DFT results

GGA-PBEsol run on BaCa3Zn4Ge4 (C2/m) (remark: without LO-TO splitting) finished: highest zone-center phonon frequency = 235 cm-1
LDA run on V3Cu (Cmmm, #65), under an applied pressure of 20 GPa finished: density of states within about 0.2 eV of the Fermi level = 0.796 states/eV per atom, mean Fermi velocity = 3.690 10⁵ m/s
GGA-PBEsol run on Mo2TiC3 (I4/mmm) finished: elastic constant C33 = 730.8 GPa, elastic constant C44 = 145.6 GPa, Poisson's ratio (Hill average) = 0.248, longitudinal speed of sound in a polycrystal = 8.806 km/s, transverse speed of sound in a polycrystal = 5.098 km/s, elastic Debye temperature = 780.7 K
r²SCAN run on GaAl2N3 (P3m1, #156) (remark: without LO-TO splitting) finished: highest zone-center phonon frequency = 798 cm-1